Calculated properties

r2SCAN, of the electrons alone run on filled skutterudite ThFe₄P₁₂ finished: refractive index = 4.432, birefringence = 0.000
r²SCAN run on α-triphosphorus pentanitride (space group C2/c) finished: net magnetic moment = 0.00 μB per atom